## t-phase ZrO$_2$ (P42/nmc) with 6.25% Ga (cation-site basis) and 1.56% compensating O vacancies (O-site basis), -3% biaxial strain relative to the polar phase's (111) plane, lowest-energy orientation for this phase, one Zr$_{30}$Ga$_2$O$_{63}$ SQS cell
DFT-PBEsol results
remark: the same calculation in r2SCAN+rVV10 missed its lab check
energy relative to the antipolar Pbca film: -58.5 meV per formula unit